Simulation summary

According to r2SCAN+rVV10, a freestanding Hf0.5Zr0.5O2 membrane with (101) faces and 6 cation layers, derived from the tetragonal P42/nmc polymorph (hkl for a, b, c = 3.6, 3.6, 5.2 Å, Hf and Zr on alternating planes, no adsorbates, 1 Zn_Hf and 1 V_O in each 45 Å² surface cell, dopants in the first subsurface cation layer) (remark: not checked against measurements; the doped film is only metastable) has a mean effective coordination number of Zn of 5.7, a mean bond length of Zn of 2.150 Å, a mean Bader charge of Zn of 1.40 e, a shortest distance from Zn to O vacancy of 4.21 Å and a mean change in the bond vectors far from the dopants of 0.01 Å.